First-principles data

the reaction BH2OCH(CH2N(CH3)2)(CH3)* → dmap* + BH2* on Ni(111) (dmap: 1-dimethylamino-2-propoxide) was studied in harmonic transition-state theory on RPBE//rev-vdW-DF2, where its log10 k_fwd (s⁻¹) at 200 °C equals -0.7, its log10 k_fwd (s⁻¹) at 300 °C equals 1.7, its log10 k_fwd (s⁻¹) at 400 °C equals 3.4, its log10(k_rev/s⁻¹) at 300 °C, per site at unit coverages equals 6.0 and its log10 γ at 300 °C, γ = reaction probability per gas-surface collision equals -15.8.
the reaction CH2ICHO* → CH2ICO* + H* on Ru(0001) was studied in harmonic transition-state theory on r2SCAN+rVV10//rev-vdW-DF2 (remark: the same calculation in rev-vdW-DF2 missed its lab check on barriers; a reactant or product has no intact minimum; further bonds break past the saddle), where its log10 k_fwd (s⁻¹) at 200 °C equals 13.0, its log10 k_fwd (s⁻¹) at 300 °C equals 13.1, its log10 k_fwd (s⁻¹) at 400 °C equals 13.1 and its log10 γ at 300 °C, γ = reaction probability per gas-surface collision equals 0.0.
the reaction CH3OH* → CH3* + OH* on Ir(111) was studied in harmonic transition-state theory on RPBE//rev-vdW-DF2, where its log10 k_fwd (s⁻¹) at 200 °C equals -9.9, its log10 k_fwd (s⁻¹) at 300 °C equals -5.8, its log10 k_fwd (s⁻¹) at 400 °C equals -3.0, its log10(k_rev/s⁻¹) at 300 °C, per site at unit coverages equals -5.8 and its log10 γ at 300 °C, γ = reaction probability per gas-surface collision equals -22.4.
Within harmonic transition-state theory on rev-vdW-DF2, TiBr4* → TiBr3* + Br* on Si-terminated C54-TiSi2(111) with 10.3 Cl/nm² preadsorbed (surface cell area 1.36 nm²) (remark: this method missed its lab check on clean surfaces' barriers; the surface itself rearranges; the layer rearranges into a lower form than its reference; it may split as it lands; the layer has a lower arrangement that the search missed; the saddle has no imaginary mode on a rigid slab; counts from the reactant's rearranged layer; the top may be too high, as its layer is in a higher form than the reactant's; may include a further rebuilding of the surface; may be too fast, as any rise to the separated fragments isn't counted) is found to have a log10 k_fwd (s⁻¹) at 200 °C of 1.3, a log10 k_fwd (s⁻¹) at 300 °C of 3.1 and a log10 k_fwd (s⁻¹) at 400 °C of 4.4.
CH3N(a) → CH3(a) + N(a) on the Mo(110) facet was studied in harmonic transition-state theory on rev-vdW-DF2 (remark: this method missed its lab check on barriers), where its log10 k_fwd (s⁻¹) at 200 °C equals -2.5, its log10 k_fwd (s⁻¹) at 300 °C equals 0.3, its log10 k_fwd (s⁻¹) at 400 °C equals 2.2 and its log10(k_rev/s⁻¹) at 300 °C, per site at unit coverages equals -4.5.
iodine transfer from adsorbed SiBrI2 to the Si-terminated (10-11) surface of hexagonal MoSi2 to form adsorbed SiBrI was studied in harmonic transition-state theory on optB88-vdW//rev-vdW-DF2 (remark: the same calculation in rev-vdW-DF2 missed its lab check on barriers; the surface itself rearranges), where its log10 k_fwd (s⁻¹) at 200 °C equals 11.8, its log10 k_fwd (s⁻¹) at 300 °C equals 12.0, its log10 k_fwd (s⁻¹) at 400 °C equals 12.1 and its log10(k_rev/s⁻¹) at 300 °C, per site at unit coverages equals 4.2.
Within harmonic transition-state theory on RPBE//rev-vdW-DF2, AlF3(a) → AlF2(a) + F(a) on the Rh(211) facet is found to have a log10 k_fwd (s⁻¹) at 200 °C of 6.1, a log10 k_fwd (s⁻¹) at 300 °C of 7.3, a log10 k_fwd (s⁻¹) at 400 °C of 8.2, a log10(k_rev/s⁻¹) at 300 °C, per site at unit coverages of 10.4 and a log10 γ at 300 °C, γ = reaction probability per gas-surface collision of -1.5.
Within harmonic transition-state theory on RPBE//rev-vdW-DF2, decomposition of surface-bound CH4 to CH3* and H* on Ru/Si-terminated CsCl-type RuSi (110) is found to have a log10 k_fwd (s⁻¹) at 200 °C of -2.3, a log10 k_fwd (s⁻¹) at 300 °C of -0.1, a log10 k_fwd (s⁻¹) at 400 °C of 1.5, a log10(k_rev/s⁻¹) at 300 °C, per site at unit coverages of 8.6 and a log10 γ at 300 °C, γ = reaction probability per gas-surface collision of -13.3.
the reaction Mo(N(CH3)2)3N* → Mo(N(CH3)2)3* + N* on Mo/N-terminated β-Mo2N(001) was studied in harmonic transition-state theory on optB88-vdW//rev-vdW-DF2 (remark: the same calculation in rev-vdW-DF2 missed its lab check on barriers; no saddle, as the path falls straight to the products), where its log10 k_fwd (s⁻¹) at 200 °C equals 3.7, its log10 k_fwd (s⁻¹) at 300 °C equals 5.3, its log10 k_fwd (s⁻¹) at 400 °C equals 6.4 and its log10(k_rev/s⁻¹) at 300 °C, per site at unit coverages equals 4.4.
Within harmonic transition-state theory on RPBE//rev-vdW-DF2, H transfer from adsorbed SiH2OC(CH3)(CHC(CH3)(O)) to the Si-terminated (011) surface of MnP-type RhSi (lattice constants b < a < c) to form SiHOC(CH3)(CHC(CH3)(O))* and H* is found to have a log10 k_fwd (s⁻¹) at 200 °C of 12.2, a log10 k_fwd (s⁻¹) at 300 °C of 12.4, a log10 k_fwd (s⁻¹) at 400 °C of 12.6 and a log10(k_rev/s⁻¹) at 300 °C, per site at unit coverages of 9.9.
Within harmonic transition-state theory on rev-vdW-DF2, the reaction Al(CH3)2ClF* → Al(CH3)ClF* + CH3* on Al-terminated RuAl(100) (remark: this method missed its lab check on barriers) is found to have a log10 k_fwd (s⁻¹) at 200 °C of 6.5, a log10 k_fwd (s⁻¹) at 300 °C of 7.4, a log10 k_fwd (s⁻¹) at 400 °C of 8.0 and a log10(k_rev/s⁻¹) at 300 °C, per site at unit coverages of 7.0.
the reaction CH2CH* → CH2* + CH* on Al/Rh-terminated RhAl(110) was studied in harmonic transition-state theory on optB88-vdW//rev-vdW-DF2 (remark: the same calculation in rev-vdW-DF2 missed its lab check on barriers; the saddle has no imaginary mode on a rigid slab), where its log10 k_fwd (s⁻¹) at 200 °C equals -2.7, its log10 k_fwd (s⁻¹) at 300 °C equals 0.1, its log10 k_fwd (s⁻¹) at 400 °C equals 2.1 and its log10(k_rev/s⁻¹) at 300 °C, per site at unit coverages equals 7.8.
Within harmonic transition-state theory on RPBE//rev-vdW-DF2, SiH3SiH2SiH2(a) → SiH3SiH2(a) + SiH2(a) at the Si-terminated CoSi2(111) surface (remark: a pose with a barely broken bond is lower) is found to have a log10 k_fwd (s⁻¹) at 200 °C of 9.7, a log10 k_fwd (s⁻¹) at 300 °C of 10.2 and a log10 k_fwd (s⁻¹) at 400 °C of 10.5.
formation of cyclo[CH2CH2CH2CHCHCH]* and H* from cyclo[CH2CH2CH2CH2CHCH]* on the Cu(111) facet was studied in harmonic transition-state theory on r2SCAN+rVV10//rev-vdW-DF2 (remark: the same calculation in rev-vdW-DF2 missed its lab check on barriers), where its log10 k_fwd (s⁻¹) at 200 °C equals 4.1, its log10 k_fwd (s⁻¹) at 300 °C equals 5.6, its log10 k_fwd (s⁻¹) at 400 °C equals 6.6, its log10(k_rev/s⁻¹) at 300 °C, per site at unit coverages equals 8.0 and its log10 γ at 300 °C, γ = reaction probability per gas-surface collision equals -3.5.
the reaction Al(Cp)* → Al* + (Cp)* on Al/Co-terminated CoAl(110) was studied in harmonic transition-state theory on r2SCAN+rVV10//rev-vdW-DF2 (remark: the same calculation in rev-vdW-DF2 missed its lab check on barriers; the slab's lower magnetic state isn't used), where its log10 k_fwd (s⁻¹) at 200 °C equals 1.1, its log10 k_fwd (s⁻¹) at 300 °C equals 3.0, its log10 k_fwd (s⁻¹) at 400 °C equals 4.3, its log10(k_rev/s⁻¹) at 300 °C, per site at unit coverages equals 7.0 and its log10 γ at 300 °C, γ = reaction probability per gas-surface collision equals 0.0.
Within harmonic transition-state theory on r2SCAN+rVV10//rev-vdW-DF2, the reaction Sc(Me-amd)Cp2* + H* → Sc(Me-amd)(Cp)* + CpH* on Al/Sc-terminated Al3Sc(111) (Me-amd: N,N'-dimethylacetamidinate) (remark: the same calculation in rev-vdW-DF2 missed its lab check on barriers; the path may rise further; only an estimate, as no saddle converged) is found to have a log10(k_f/s⁻¹) at 200 °C, per site at unit coverages of -2.2, a log10(k_f/s⁻¹) at 300 °C, per site at unit coverages of 0.6, a log10(k_f/s⁻¹) at 400 °C, per site at unit coverages of 2.6 and a log10(k_rev/s⁻¹) at 300 °C, per site at unit coverages of -0.1.
Within harmonic transition-state theory on rev-vdW-DF2, the elementary step *SiF + *H → *HF + *Si on the Si-terminated (011) surface of PtSi (b < a < c setting) (remark: this method missed its lab check on barriers) is found to have a log10(k_f/s⁻¹) at 200 °C, per site at unit coverages of -7.5, a log10(k_f/s⁻¹) at 300 °C, per site at unit coverages of -3.9, a log10(k_f/s⁻¹) at 400 °C, per site at unit coverages of -1.3 and a log10(k_rev/s⁻¹) at 300 °C, per site at unit coverages of 11.5.
CHNH(a) → CH(a) + NH(a) at the Al-terminated Al3Ti(110) surface was studied in harmonic transition-state theory on rev-vdW-DF2 (remark: this method missed its lab check on barriers), where its log10 k_fwd (s⁻¹) at 200 °C equals 8.2, its log10 k_fwd (s⁻¹) at 300 °C equals 9.1, its log10 k_fwd (s⁻¹) at 400 °C equals 9.7 and its log10(k_rev/s⁻¹) at 300 °C, per site at unit coverages equals -1.4.
the reaction WOF4* → WOF3* + F* on Si-terminated tetragonal WSi2(112) was studied in harmonic transition-state theory on RPBE//rev-vdW-DF2 (remark: the saddle is mainly another motion than the bond's breaking), where its log10 k_fwd (s⁻¹) at 200 °C equals 7.6, its log10 k_fwd (s⁻¹) at 300 °C equals 8.4, its log10 k_fwd (s⁻¹) at 400 °C equals 9.0, its log10(k_rev/s⁻¹) at 300 °C, per site at unit coverages equals -6.9 and its log10 γ at 300 °C, γ = reaction probability per gas-surface collision equals -8.1.